First-principles data

Within r2SCAN, Au2Ag3 (C2/m) is found to have a cell parameter a of 9.119 Å, a b-axis lattice constant of 4.132 Å and a c of 6.446 Å.
MnV2Co6Ge3 (Immm) was studied in r2SCAN, where its E_f equals -0.29 eV atom⁻¹.